{"formula": "amorphous InGaZnO4", "case": "O atom (bonded to 1 In, 1 Ga and 1 Zn; 2.51 Å from the defect) at an O vacancy holding one H (charge -1; as H on metal; the missing O was bonded to 2 In, 1 Ga and 1 Zn; nearest metals Zn at 1.6 Å, Ga at 2.2 Å, In at 2.4 Å, Ga at 3.1 Å and In at 3.3 Å)", "xc": "r²SCAN", "remark": "not checked against measurements; a learned potential made the glass; metals trap two of the electrons, and in HSE06 such forms are almost never as stable as charge +1; without the cell's charged background, about 0.2 eV higher per unit of positive charge; with the core hole its sign may differ", "initial-state contribution to the O 1s binding energy shift from the average over O atoms in the defect-free film [eV]": -0.17, "initial-state chemical shift of the O 1s XPS binding energy from the same atom's defect-free value [eV]": 0.08}
{"formula": "amorphous InGaZnO_x (In/Ga/Zn molar ratio 1/1/4)", "case": "O atom (bonded to 2 In, 1 Ga and 1 Zn; 3.98 Å from the defect) at an O vacancy (charge 0; the missing O was bonded to 1 In and 3 Zn; nearest metals Zn at 1.5 Å, Zn at 1.7 Å, In at 1.9 Å, Zn at 2.5 Å and Zn at 3.6 Å)", "xc": "r²SCAN", "remark": "not checked against measurements; a learned potential made the glass; with the core hole its sign may differ", "initial-state contribution to the O 1s binding energy shift from the average over O atoms in the defect-free film [eV]": 0.43, "initial-state chemical shift of the O 1s XPS binding energy from the same atom's defect-free value [eV]": -0.06}